At the r2SCAN+U level, Bi2 Co1 O8 Ru1 (space group Cmmm, no. 65) shows a bulk over shear modulus of 2.08, a longitudinal sound speed of 5.72 km/s, a transverse sound speed of 3.09 km/s, a mean sound speed of 3.45 km/s, a Debye temperature of 445 K and a minimum lattice thermal conductivity of 1.2 W/(m K).
At the r2SCAN+rVV10 level, Ag2 Hg1 S2 Se2 Sn1 (space group Fmm2, no. 42) shows a states at the Fermi level per eV per atom of its element (Ag 4d) of 0.002, a states at the Fermi level per eV per atom of its element (Hg 5d) of 0.00, a states at the Fermi level per eV per atom of its element (Sn 5s) of 0.00, a states at the Fermi level per eV per atom of its element (Sn 5p) of 0.00, a states at the Fermi level per eV per atom of its element (Se 4p) of 0.006 and a states at the Fermi level per eV per atom of its element (S 3p) of 0.002.
According to r2SCAN, Ge2 Na1 Pd3 (space group Imma, no. 74) has a quadrupole coupling size (Ge) of 31.1 MHz and a highest NQR line (Ge) of 4.75 MHz.
According to r2SCAN with spin–orbit coupling, Be1 Te2 Zn1 (space group P-4m2, no. 115) has a valence split off energy of 0.89 eV, a valence spin splitting of 0.00 meV, a conduction spin splitting of 0.00 meV and a conduction spin splitting coefficient α of 0.19 eV Å.
According to HSE06, Bi2 Mg1 Pd2 Zr1 (space group I-42d, no. 122) has a computed band gap with spin-orbit coupling of 0.00 eV.
At the r2SCAN level, Rb2GaB5O10·4H2O (space group C2221) shows an electron density of states mass of 0.58 m_e, an effective density of conduction states at 300 K of 1.1e+19 per cm³, a distance to the next conduction band of 0.47 eV, a hole mass of 11 m_e, a hole density of states mass of 7.9 m_e and an effective density of valence states at 300 K of 5.6e+20 per cm³.
At the r2SCAN level, Cu1 La3 Ru1 (space group P-1, no. 2) shows a quadrupole coupling size (Cu) of 19.7 MHz and a highest NQR line (Cu) of 11.0 MHz.
At the r2SCAN level, Mg1 Pt1 Zn4 (space group P6/mmm, no. 191) shows a formation energy of -0.33 eV per atom.
According to r2SCAN+U, At1 Mg1 Na1 Ni1 O6 (space group P312, no. 149) has an electron mass (in the ab plane) of 0.74 m_e and an electron mass (along c) of 1.4 m_e.
At the r2SCAN+U shifted to the HSE06 gap level, Mn1 O6 Sr2 Ta1 (space group I4/mmm, no. 139) shows a refractive index at 589 nm (across c) of 2.17 and a refractive index at 589 nm (along c) of 2.01.
According to r2SCAN, Ni3Rh2Ga8 (space group Cmmm) has a field gradient Vzz (Rh) of -1.10 ×10²¹ V/m² and a field gradient's asymmetry (Rh) of 0.67.
At the r2SCAN level, Pt7Ag (space group Fm-3m) shows an interband ε2 (3 eV) of 11 and an interband ε2 (5 eV) of 4.5.